First-principles data

formula; space group; case; method; result
ordered Ge0.6Si0.4; No. 166; +4.5% equibiaxial strain in (0001); PET-OMAD-S (machine-learned potential); lowest zone-centre optic mode frequency (negative when imaginary) 51.63 cm-1
zinc-blende BP; F-43m; +4.5% shear strain between [001] and [110]; PET-OMat-S (machine-learned potential); "E(ε) − E(0) 12.78 meV atom⁻¹; shear stress 7.701 GPa"
RhCu3; P-6m2; -; LDA; average volume per atom 12 Å^3/atom
SrPb3Ga4O10; No. 1; -; HSE06; computed minimum vertical band gap 2.644 eV
BaAl2PtAu; No. 107; -; rMS-RPBEl; N(E) within ~0.2 eV of E_F 0.570 states/eV per atom
ordered Sc0.8Al0.2N; No. 87; -; r2SCAN; computed minimum vertical band gap 1.550 eV
ordered Ba0.5Sr0.5As; No. 187; -; HSE06; computed band gap E_g 0.7 eV
ordered MgS0.2Se0.2Te0.6; No. 160; under uniaxial strain of +1.6% in the [0001] direction, other dimensions fixed; r2SCAN; static dielectric constant 7